| crystal | case | functional | remark | C_Q (e²qQ/h) of ¹⁷O [MHz] | ηQ |
|---|---|---|---|---|---|
| low-density a-InGaZnO4 (ρ = 5.53 g/cm³) | O atom (bonded to 1 Ga and 2 Zn; to 1 Ga and 3 Zn without the defect; 2.86 Å from the defect) at interstitial H (charge -1; as a hydroxyl; nearest metals Zn at 2.3 Å, Zn at 2.4 Å, Ga at 3.0 Å, In at 3.0 Å and Zn at 3.0 Å) | DFT-r2SCAN | such values missed their lab check; a learned potential made the glass; metals trap two of the electrons, and in HSE06 such forms are almost never as stable as charge +1; includes a lasting rearrangement of the glass | 4.80 | 0.69 |